Computed values

* HgCdC4N4S4 (I-4), uniaxially strained by -1.5% along [100]: PBEsol (remark: doubtful: the cell isn't fully relaxed) frequency of the lowest Γ-point optical mode (negative values denote imaginary frequencies) 30.34 cm-1, mean electronic dielectric constant ε_∞ 3.429, static refractive index n(0) averaged over directions 1.852 [measured: unstrained HgCdC4N4S4 (I-4): refractive index = 1.8069 (single crystal, at 435.8 nm, along c, 293 K)]
* iron gallium carbide (Fe2GaC) (C2/m): r2SCAN (remark: not the ground state) frequency of the lowest Γ-point optical mode (negative values denote imaginary frequencies) 101.2 cm-1